DFT results

Formula	Symmetry	Case	Method	Remark	Computed band gap [eV]
Tl$_{2}$MnGeTe$_{4}$	I-42m	(001) biaxial strain, ε$_{∥}$ = +2.4%, ε$_{⊥}$ = 0	RPBE	-	0.34
Hf$_{2}$S$_{2}$TeSe	P3m1	(0001) biaxial strain, ε = +2.4%	PBE+D3(BJ)	-	0.00
WMoTe$_{4}$	P2$_{1}$/m	-	HSE	-	0.00
ZrCl3	P63/mcm	-	HSEsol	-	0.00
Cd3SeTe2	Imm2	-	r²SCAN	-	1.06
TbAs	Fm-3m	-	SCAN	-	0.00
Hf$_{2}$TiS$_{3}$Se$_{3}$	P3m1	(0001) biaxial strain, ε = -1.2%	r2SCAN0	doubtful: the step to a band edge, which was taken from another method's bands, may not hold here	1.44
Ga3B2N5	I-4m2	-	LDA	-	3.00